DFT results

Ba4CuPdZn2 (space group P-6m2) by r²SCAN+rVV10 -> formation energy per atom -0.26 eV/atom
O7P2Pd (space group P21/c) by r2SCAN -> formation energy per atom -1.71 eV/atom